Simulation summary

* beta-gallium(III) oxide, point defect Be<sub>Ga</sub>, Wyckoff letter i, multiplicity 4, bonded to 4 O, mean bond length 1.85 Å: DD-RSH-CAM distance between Be and its nearest neighbor O in the +3 charge state 1.52 angstrom, displacement of Be from the lattice site in charge state +3 1.63 angstrom, distance between Be and its nearest neighbor O in the +2 charge state 1.53 angstrom, displacement of Be from the lattice site in charge state +2 0.43 angstrom, distance between Be and its nearest neighbor O in the +1 charge state 1.57 angstrom, displacement of Be from the lattice site in charge state +1 0.40 angstrom
* α-aluminum oxide, point defect Be<sub>Al</sub>: HSE06 (remark: this charge state isn't settled) distance between Be and its nearest neighbor O in the -1 charge state 1.65 angstrom, displacement of Be from the lattice site in charge state -1 0.47 angstrom
* ferroelectric orthorhombic zirconium dioxide, point defect Be<sub>Zr</sub>: HSE06 (remark: this charge state isn't settled) distance between Be and its nearest neighbor O in the +3 charge state 1.64 angstrom, displacement of Be from the lattice site in charge state +3 0.88 angstrom, distance between Be and its nearest neighbor O in the +2 charge state 1.69 angstrom, displacement of Be from the lattice site in charge state +2 0.75 angstrom, distance between Be and its nearest neighbor O in the +1 charge state 1.59 angstrom, displacement of Be from the lattice site in charge state +1 1.01 angstrom
* indium gallium zinc oxide (ZnInGaO<sub>4</sub>) (space group R3m, No. 160), point defect Be<sub>In</sub>: DD-RSH-CAM distance between Be and its nearest neighbor O in the -1 charge state 1.65 angstrom, displacement of Be from the lattice site in charge state -1 0.86 angstrom